Simulation summary

With r2SCAN, we obtain for zirconium at the Σ5 (210)[001] symmetric tilt grain boundary in bcc molybdenum (one solute atom per 0.89 nm²) (remark: not checked against measurements) a free surface segregation energy E_seg (bulk Mo substitutional reference, most stable site on either fracture surface, exothermic negative) of -1.29 eV.